Calculated properties

cubic AlAu2Mn (Fm-3m, no. 225) / DFT-LDA / mean density of states in a window of roughly ±0.2 eV centred on EF 0.380 states/eV per atom / average electron speed at the Fermi level 7.862 10⁵ m/s / spin polarisation near the Fermi level -18.73 % / highest spin moment of any atom 3.417 Bohr magnetons
tetragonal BiOBr (P4/nmm) / PBE+D3(BJ) / C33 26.10 GPa / C44 20.71 GPa / Voigt-Reuss-Hill Poisson ratio ν_VRH 0.234
rhombohedral ordered NiGe0.25Si0.75 (R3, no. 146) / r2SCAN meta-GGA (remark: doubtful: it includes the strain energy of another functional's geometry) / E_form -0.27 eV per atom
monoclinic Au3NiSn4 (P2/m, no. 10) / PET-OMat-S (machine-learned potential) / V/N 22.0 Å3/atom